Calculated properties

We ran optB88-vdW//rev-vdW-DF2 on the reaction Pt(CH3)2* + H* → Pt(CH3)* + CH4* on Pt(111) (remark: this method puts whole depositions too far uphill) and found that its reaction energy (each species adsorbed separately) is 0.01 eV.
When the gas-phase ion-pair formation e⁻ + ZrCl(OMe)3 → Zr(OMe)3⁺ + Cl⁻ + e⁻ is calculated with B2GP-PLYP-D3(BJ)//ωB97X-D3(BJ) (remark: not checked against measurements), the thermochemical threshold energy at 0 K is 7.53 eV.
We ran r2SCAN+rVV10//rev-vdW-DF2 on Co(CH2CHCH2)(CO)3 adsorbed on Co/Si-terminated CoSi(100) precovered with 3.8 CO per nm² (1.56 nm² cell) (remark: the same calculation in rev-vdW-DF2 missed its lab check on clean surfaces; the slab's lower magnetic state isn't used) and found that its adsorption energy (negative if bound) is -2.56 eV.
We ran PBEsol on HSE06 geometries on a nitrogen-on-oxygen substitution neighboring an oxygen vacancy in monoclinic O₂Zr in P2₁/c, monoclinic (charge 0, spin 1/2, on the O site with 4 Zr at a mean 2.21 Å and the O site with 3 Zr at a mean 2.09 Å, about C1 symmetry, nucleus: Zr with 5 O at 2.06 to 2.29 Å and 1 N at 2.09 Å, 3.48 Å from the atom with the most spin) (remark: not checked against measurements; the sign means little, as η is near 1) and found that its quadrupole coupling eQVzz/h of ⁹¹Zr is 43.1 MHz.